DFT results

formation of RuH(CH2CHCHCH2)Cl(CO)2 from Ru(CH2CHCHCH2)(CO)2 and HCl by gas-phase oxidative addition | ωB97M-V//ωB97X-D3(BJ) | Eckart tunneling factor at the highest transition state (100 °C) 1 | Eckart tunneling factor at the highest transition state (200 °C) 1 | Eckart tunneling factor at the highest transition state (300 °C) 1 | Eckart tunneling factor at the highest transition state (400 °C) 1
gas-phase reaction HfCpCl3 + SiF(OSiH3)3 → HfCpCl2F + SiCl(OSiH3)3, second reactant: a molecular model of a fluoride; surface modeled: silica | ωB97M-V//ωB97X-D3(BJ) (remark: another of the model's groups binds in the highest saddle, which may lie too low) | Eckart tunneling factor at the highest transition state (100 °C) 1 | Eckart tunneling factor at the highest transition state (200 °C) 1 | Eckart tunneling factor at the highest transition state (300 °C) 1 | Eckart tunneling factor at the highest transition state (400 °C) 1
SiH2Cl2 + N2H4 → SiHCl2NHNH2 + H2 (gas-phase protonolysis) | ωB97M-V//ωB97X-D3(BJ) | Eckart tunneling factor at the highest transition state (100 °C) 6.8 | Eckart tunneling factor at the highest transition state (200 °C) 2.8 | Eckart tunneling factor at the highest transition state (300 °C) 1.9 | Eckart tunneling factor at the highest transition state (400 °C) 1.6
bimolecular gas-phase exchange RhCl(CO)2 + AlH3 → RhH(CO)2 + AlH2Cl | ωB97M-V//ωB97X-D3(BJ) | Eckart tunneling factor at the highest transition state (100 °C) 1 | Eckart tunneling factor at the highest transition state (200 °C) 1 | Eckart tunneling factor at the highest transition state (300 °C) 1 | Eckart tunneling factor at the highest transition state (400 °C) 1